Calculated properties

## K2PtC6N6 [P-31m], substitutional As impurity at the C site (As_C), 1 in 18
optB86b-vdW results
total magnetic moment per cell: 1 μ_B
maximum local spin moment: 0.416 μ_B

## Mg5NiO6 [C2/m], neutral vacancy on the O sublattice (V_O) (site 1 of 2), 36-atom cell
DFT-PBEsol results
total magnetic moment per cell: 5.99 μ_B
maximum local spin moment: 1.523 μ_B

## rutile (titanium dioxide), substitutional Rh impurity at the Ti site (Rh_Ti), 1 in 16
DFT-PBEsol results
total magnetic moment per cell: 1 μ_B
maximum local spin moment: 0.466 μ_B

## GaAlBAs3 [Cm], substitutional Sn impurity at the As site (Sn_As) (site 1 of 3), 1 in 18
HSE12s results
remark: doubtful: a missing or small moment may come from starting with too little spin, or none
total magnetic moment per cell: 0.000 μ_B
maximum local spin moment: 0.000 μ_B